Ni (Fm$\bar{3}$m) by r2SCAN+rVV10 => ΔH$_f$ 0.00 eV per atom
Au1 Sc2(112) (Pnma) by DFT (r2SCAN) => specific surface energy 1.49 J m⁻²
beta-Li$_3$PO$_4$, gap: HSE06, wavelength: 589, thickness: 500 by DFT (r2SCAN) => computed Kane energy parameter of the lowest vertical band-to-band transition 0.00 eV
Li1 Re1 Sc2(111) (Fm$\bar{3}$m), another termination by DFT (r2SCAN) => specific surface energy 1.34 J m⁻²
BaIr2Ge2 (I4/mmm), (001) surface by r2SCAN+rVV10 => work function 1.55 eV
BaAlGeH (P3m1), (11-20) surface by r2SCAN+rVV10 => specific surface energy 0.98 J m⁻²
Ca1 Ge2 Ir2(105) (I4/mmm) by r2SCAN+rVV10 => specific surface energy 1.51 J m⁻²
Li2 Pb1 Rh1 (F$\bar{4}$3m) by r2SCAN+rVV10 => volumetric mass density 8.44 g/cm³, signed distance to the hull of all other phases (positive above) 2 meV per atom, cohesive energy of the solid 3.36 eV per atom, electronic density of states at the Fermi level N(E$_F$) 0.45 per eV per atom
Ga2 La1 Mg2(110) (P4/mmm) by DFT (r2SCAN) => specific surface energy 1.03 J m⁻²
hexagonal HfB$_2$ by r2SCAN+rVV10 => net magnetization 0.00 μB per atom
Bi1 Si31 (I$\bar{4}$3m) by hybrid DFT (HSE06) => volumetric mass density 2.73 g/cm³
Ba1 In2 Rh1(112) (Cmcm) by r2SCAN+rVV10 => work function 3.26 eV